{"formula": "cubic ZnGa2O4", "sg": "Fd-3m", "case": "temperature: 600", "xc": "Boltzmann equation in PET-OMat, on a structure that the potential relaxed and DFT didn't", "off-diagonal share of the lattice thermal conductivity at 600 K in an MLIP-based BTE calculation [%]": 8.59, "relative contribution of four-phonon processes to the scattering of heat-carrying modes at 600 K, from the Boltzmann transport equation with a machine-learned potential [%]": 9.5, "phonon mean free path at 50% cumulative lattice thermal conductivity at 600 K (BTE, machine-learning potential) [nm]": 43.8, "a-axis lattice thermal conductivity at 600 K (BTE, machine-learned potential) [W/m·K]": 8.27, "MLIP-based phonon thermal conductivity in the b direction at 600 K from Boltzmann transport theory [W/m·K]": 8.27, "phonon thermal conductivity along the c axis at 600 K from the BTE with an ML potential [W/m·K]": 8.27}